First-principles data

[LDA] MgCl2 (magnesium chloride), two-dimensional (2D) nanosheet, under an in-plane biaxial strain of +0.5%: electron affinity χ = 2.34 eV